Calculated properties

Compound & Symmetry & System & Method & Remark & Result \\
\hline
HfCuSn & P4/nmm & Ti substituting for Hf, 1 in 8 & r2SCAN & - & density of states N(E) averaged over approximately EF ± 0.4 eV 0.421 states/eV per atom \\
V3Cu2 & I4/mmm, tetragonal & Zn_Cu, 1 in 10 & PBEsol & - & density of states N(E) averaged over approximately EF ± 0.4 eV 0.753 states/eV per atom \\
ZrPtS3Te & P3m1, trigonal & - & rVV10 & - & density of states N(E) averaged over approximately EF ± 0.4 eV 0.272 states/eV per atom \\
La2MnPd3Sb4 & C222, orthorhombic & - & r2SCAN & not the ground state & density of states N(E) averaged over approximately EF ± 0.4 eV 0.383 states/eV per atom; degree of spin polarisation around EF -6.63 %; maximum atom-resolved spin moment 4.184 μB \\
La2Pd6B & P-3m1, trigonal & neutral Pd_La, 27-atom cell & MS0 & - & density of states N(E) averaged over approximately EF ± 0.4 eV 0.329 states/eV per atom \\
EuSeO3Cl & Pnma, orthorhombic & neutral Se_Cl, 24-atom cell & PBEsol & - & density of states N(E) averaged over approximately EF ± 0.4 eV 1.204 states/eV per atom; degree of spin polarisation around EF 98.95 %; total magnetic moment per cell 23 μB; maximum atom-resolved spin moment 6.104 μB \\
V8Ru & I4/mmm & Nb substituting for V (next to 2 Ru and 6 V), 1 in 24 & PBEsol & - & density of states N(E) averaged over approximately EF ± 0.4 eV 1.182 states/eV per atom \\
MoReS3Se & P2/m & - & rVV10 & - & density of states N(E) averaged over approximately EF ± 0.4 eV 0.456 states/eV per atom; G_Hill 29.44 GPa; VRH Young's modulus 73.76 GPa; ν (Hill average) 0.253 \\
tau-manganese aluminum & P4/mmm, tetragonal & Ir_Mn, 1 in 16 & LDA & - & density of states N(E) averaged over approximately EF ± 0.4 eV 0.655 states/eV per atom; degree of spin polarisation around EF -38.51 %; total magnetic moment per cell 35.17 μB; maximum atom-resolved spin moment 2.451 μB \\
Ca2Mg3Y & P4/mmm, tetragonal & In_Mg (14-fold site), 1 in 12 & r2SCAN+SOC & - & density of states N(E) averaged over approximately EF ± 0.4 eV 0.790 states/eV per atom \\
AgZnIn & P3m1 & - & PBEsol & doubtful & density of states N(E) averaged over approximately EF ± 0.4 eV 0.325 states/eV per atom \\
LaPt4CuGa2 & R-3m & Zn substituting for Ga, 1 in 8 & MS-PBEl & - & density of states N(E) averaged over approximately EF ± 0.4 eV 0.426 states/eV per atom \\
La2Cu2O5 & Pbam, orthorhombic & Pb_Cu, 1 in 8 & HSE06 & - & density of states N(E) averaged over approximately EF ± 0.4 eV 0.161 states/eV per atom \\
AuCuSn2 & P1 & neutral Sn interstitial, 24-atom cell & PBEsol & - & density of states N(E) averaged over approximately EF ± 0.4 eV 0.367 states/eV per atom \\
YHfNi & P4/nmm, tetragonal & - & BEEF-vdW & - & density of states N(E) averaged over approximately EF ± 0.4 eV 0.917 states/eV per atom \\
α-TiAu & - & Ru_Ti, 1 in 16 & r2SCAN+SOC & - & density of states N(E) averaged over approximately EF ± 0.4 eV 0.603 states/eV per atom \\